Calculated properties

## Au2GaZn3 [No. 26]
r2SCAN results
occupation n_5d per Au atom: 9.7
occupied Au 5d band center relative to the Fermi level: -5.40 eV
occupation n_3d per Zn atom: 10
occupied Zn 3d band center relative to the Fermi level: -7.78 eV
occupation n_4s per Ga atom: 1.5
occupied Ga 4s band center relative to the Fermi level: -6.18 eV

## AgF6SbSe2 [No. 15]
r2SCAN results
heat of formation: -1.80 eV atom⁻¹